Calculated properties

PdSbO4 (P21/c) by r2SCAN meta-GGA -> magnetization M 0.00 μB per atom